| Formula | System | Functional | Remark | Result |
|---|---|---|---|---|
| S in the symmetric tilt Σ3(112)/[1-10] GB of fcc Ir | lowest-energy interstitial site, one solute atom per 0.72 nm² | r²SCAN | this method missed its lab check | dopant or impurity segregation energy, bulk Ir substitutional site as zero (negative if trapped) -0.46 eV |
| F at the coincidence interface of Ir(111) with Si-terminated 3C-SiC(111) | substituting on the most compressed Ir site, one solute atom per 0.77 nm², matched at 4:3 surface cells, rotated by 30°, SiC strained by 1.9% and 1.9% | r²SCAN | not checked against measurements; an idealized interface, with no sites tried inside the SiC | dopant or impurity segregation energy, bulk Ir substitutional site as zero (negative if trapped) -0.37 eV |
| F segregant at the Al-terminated Ir(111)/α-Al2O3(0001) coincidence interface | area per solute 0.77 nm², supercell with 3:1 surface cells, rotation angle 30°, in-plane strains in Al2O3 of -1.1% and -1.1% | PBEsol | not checked against measurements; an idealized interface, with no sites tried inside the Al2O3; the cell's two interfaces act on each other across the thin layer | segregation energy at the most stable site, relative to a substitutional site in bulk Ir (negative = favorable segregation) -2.11 eV |
| P at the Ir(111)/TiN(111) coincidence interface with Ti-terminated TiN | substitutional on Ir (1.0 Å from the interface plane, one solute per 1.02 nm²), 16:13 commensurate cells, misorientation 13.9°, TiN strains 0.8% and 0.8% | r²SCAN | not checked against measurements; an idealized interface, with no sites tried inside the TiN | dopant or impurity segregation energy, bulk Ir substitutional site as zero (negative if trapped) -0.37 eV |
| Th at the Ir/TaN coincidence phase boundary, (111) plane of Ir against the Ta-terminated (0001) plane of WC-type TaN | area per solute 1.02 nm², supercell with 16:13 surface cells, rotation angle 13.9°, in-plane strains in TaN of 2.7% and 2.7% | PBEsol | not checked against measurements; an idealized interface, with no sites tried inside the TaN | segregation energy at the most stable site, relative to a substitutional site in bulk Ir (negative = favorable segregation) -0.68 eV |
| Cl at the coincidence interface of Ir(111) with O-terminated α-quartz SiO2(0001) | one solute atom per 0.83 nm², matched at 13:4 surface cells, rotated by 13.9°, SiO2 strained by -0.4% and -0.4% | r²SCAN | not checked against measurements; an idealized interface, with no sites tried inside the SiO2; the partner has distorted | segregation energy at the most stable site, relative to a substitutional site in bulk Ir (negative = favorable segregation) -4.38 eV |